Simulation summary

Calculations on Pt$_{5}$Cr in P4/mmm, No. 123 with GGA-PBEsol yield a mean atomic volume of 14.4 Å3/atom.
With PET-MAD-S 1.6 (machine-learned potential), we obtain for Ga$_{4}$PBi$_{3}$ in P-43m, No. 215 a ΔE$_{f}$ of -0.07 eV atom⁻¹.
With HSE06+D3, we obtain for COS in R3m (at 1.5 GPa) a ΔV/V of -16.43 %.
With rev-vdW-DF2, we obtain for N in Immm, No. 71 (remark: doubtful) a directionally averaged hole effective mass (harmonic mean) of 6.128 m_0.
Calculations on NbSnTeS2Se in Cm with r2SCAN+rVV10 yield a unit-cell edge length a of 12.64 Å, a unit-cell parameter b of 7.349 Å, a lattice parameter c of 9.093 Å, a density of 5.131 g cm⁻³, a mean nearest-neighbor separation of 2.548 Å and a β (conventional cell) of 132.3 °.
With MACE-MPA-0 (machine-learned potential), we obtain for Re3Si in Pm-3n a lowest optical phonon frequency at Γ (imaginary shown as negative) of -72.07 cm-1.
With HSE, we obtain for InRh$_{2}$Pu$_{2}$ in P4/mbm, No. 127 a DOS within ~0.2 eV of E$_{F}$ of 0.343 states/eV per atom, a degree of spin polarisation around E$_{F}$ of -7.22 % and a maximum local spin moment of 4.681 μB.
With MACE-MPA-0 (machine-learned potential), we obtain for ZrY$_{2}$O$_{3}$ in P-3m1, No. 164 (remark: without LO-TO splitting) a maximum zone-center phonon frequency (no LO-TO splitting) of 321 cm-1.